Computed values

formula  symmetry  system  functional  remark  result
In2GaN3  P3m1  -  GGA-PBEsol  -  bulk modulus 147 GPa
AgNiCu2Al4  #47  +3% biaxial strain parallel to (001)  GGA-PBE  doubtful  energy relative to the unstrained cell 8.832 meV/atom
spinel trihafnium tetranitride  -  -  GLLB-SC  -  hole mass (harmonic mean over directions) 0.875 m_e
Si3CGe2  #156  -  SCAN  -  volume 17.5 Å³ per atom